First-principles data

Compound & Symmetry & Method & net spin moment [Bohr magnetons per atom] \\
\hline
LiFeTiI$_6$ & C2, #5 & r²SCAN+U+rVV10 & 0.00 \\
Ca$_4$Be$_5$B$_2$N$_8$ & Cmm2, #35 & PBE & 0.00 \\
NaLaTc$_2$O$_6$ & R32, #155 & r2SCAN & 0.00 \\
perchlorate of potash & I4$_1$/a, #88 & PBE0 & 0.00 \\